First-principles data

We ran DFT-r2SCAN on orthorhombic Zn3Ag2Rh (Cmmm) and found that its ΔEf is -0.19 eV atom⁻¹.
When trigonal In2Hf4BN (P-3m1) is calculated with DFT-r2SCAN, the ΔEf is -0.83 eV atom⁻¹.
When monoclinic ordered PtGe0.25Si0.75 (Pm) is calculated with DFT-r2SCAN, the ΔEf is -0.63 eV atom⁻¹.
We ran r2SCAN+rVV10 on MgSn4Te5 (R-3m) and found that its ΔEf is -0.41 eV atom⁻¹.
When orthorhombic AuRb2H (Cmcm) is calculated with r2SCAN+rVV10, the ΔEf is -0.24 eV atom⁻¹.
When FeNi3Rh2 (C2/m) is calculated with DFT-r2SCAN, the ΔEf is -0.03 eV atom⁻¹.
We ran r2SCAN+rVV10 on tetragonal AuZnTe2 (I-42d) and found that its ΔEf is -0.17 eV atom⁻¹.
When monoclinic AuHgRb2I6 (C2/m) is calculated with r2SCAN+rVV10, the ΔEf is -0.79 eV atom⁻¹.